Simulation summary

* ZrTiPd6 (P63/mmc): HSE06 hybrid DFT electronic DOS in a window of about ±0.4 eV centered on the Fermi energy 0.229 states/eV per atom, TiPd$_3$–ZrPd$_3$ mixing energy (P63/mmc endmembers as reference) 8.873 meV/atom
* Sr$_6$ZnBi$_2$(10$\bar{1}$0) surface (P$\bar{6}$2m, #189), film 15.3 angstroms in thickness: MACE-MPA-0 (machine-learned potential) surface energy 0.3 J/m²
* Rh$_2$CoSn(100) surface (I4/mmm, #139), film 6.0 angstroms in thickness: DFT-LDA net magnetization 0.6 Bohr magnetons per atom
* LaGaAl$_3$(100) surface (I4mm, #107), film 10.6 angstroms in thickness: BEEF-vdW (remark: doubtful) electronic DOS in a window of about ±0.2 eV centered on the Fermi energy 0.547 states/eV per atom
* InAl$_5$P$_5$Sb (Cm, #8), Sb$_\text{Al}^{0}$ (site 4 of 5), 36 atoms per supercell, pure elements as reference: SevenNet-l3i5+D3(BJ) (machine-learned potential) defect formation energy 1.6 eV
* BiSbGe$_2$O$_7$ (C2, #5): SG4 CBM effective mass 0.49 m_0
* Ti$_3$WAl$_2$C$_2$ (P3m1, #156), W$_\text{Al}^{0}$ (next to 6 Al and 6 Ti), 32 atoms per supercell, pure elements as reference: r2SCAN meta-GGA defect formation energy 2.2 eV
* CaPb$_4$S$_5$ (I4/m, #87), Pb$_\text{i}^{0}$, periodic cell with 30 atoms: HSE06 hybrid DFT calculated largest energy gap near the Fermi level 0.667 eV, calculated E$_{gap}$ (HOMO-LUMO) 0.667 eV
* NiF$_3$ (R$\bar{3}$, #148): HISS net magnetization 0.2 Bohr magnetons per atom
* BaMgBiH (P3m1, #156): PET-OMAD-S (machine-learned potential) G$_H$ 17.46 GPa, polycrystalline Young's modulus (Hill) 43.57 GPa, single-crystal elastic constant C11 65.32 GPa, single-crystal elastic constant C12 26.19 GPa, single-crystal elastic constant C13 17.24 GPa, single-crystal elastic constant C33 30.23 GPa
* Se2S (C2): r2SCAN+rVV10+SOC calculated largest energy gap near the Fermi level 1.507 eV, calculated E$_{gap}$ (HOMO-LUMO) 1.507 eV
* Hf5Zr2N2 (C2/m), (010) surface, 8.8 Å film: r2SCAN meta-GGA mean NN distance 2.222 Å, separation of the film's two opposite outermost atomic planes 7.082 Å, shortest interatomic distance d$_{min}$ 2.157 Å
* Y$_3$Ir$_2$AgIn$_3$ (P31m, #157), Pd$_\text{Ir}$, 1 in every 6 substituted: r2SCAN meta-GGA lattice parameter along the a axis 7.715 Å, unit cell dimension c 3.813 Å, average distance from the dopant site to its 9 nearest neighbors 2.997 Å, per-atom volume change ΔV/V$_0$ 0.395 %
* Ba$_3$MgFe$_2$O$_9$ (P$\bar{3}$m1, #164): DFT (PBEsol) calculated largest energy gap near the Fermi level 0.686 eV, calculated E$_{gap}$ (HOMO-LUMO) 0.686 eV
* Y$_3$PdPtCd$_4$ (Cm, #8): TASK calculated electronic band gap 0.0 eV
* Ti$_{10}$Ga$_3$As$_3$ (P$\bar{6}$2m, #189), vanadium-for-Ti substitution (next to 2 As, 3 Ga and 10 Ti), 1 in every 20 substituted: r2SCAN meta-GGA (remark: doubtful) M$_{tot}$ per cell 0.111 μB